Calculations on an O atom (neighbours Ga at 1.88 Å (which has 4 O), Zn at 1.99 Å (4 O), Zn at 2.01 Å (4 O), Zn at 2.02 Å (4 O); 2.99 Å from the defect) at an O vacancy holding one H (charge +1; as H on metal; the missing O was bonded to 2 Ga and 1 Zn; nearest metals Ga at 1.8 Å, Zn at 2.2 Å, Ga at 2.9 Å, Zn at 3.1 Å and Zn at 3.2 Å) in amorphous indium gallium zinc oxide with an atomic ratio of In:Ga:Zn = 1:1:2 with r²SCAN ΔSCF (remark: not checked against measurements; a learned potential made the glass; includes a lasting rearrangement of the glass; without the cell's charged background, about 0.2 eV higher per unit of positive charge) yield a core-level O 1s binding-energy shift (relative to its element's mean in the defect-free film) of 1.15 eV.

Calculations on an O atom (in C12H10Co2O6; bonded to C, and to Zr of the surface; O-C 1.24 Å, O-surface Zr 2.22 Å) of reacted dicobalt hexacarbonyl tert-butylacetylene (rearranged) on bare monoclinic-phase ZrO2 (-111) substrate (coverage 0.75 per nm²) with HSE06 ΔSCF on r²SCAN+rVV10 geometries (remark: not checked against measurements; other products may be lower) yield a core-level O 1s binding-energy shift (relative to O bonded to C in gaseous CCTBA) of -2.83 eV.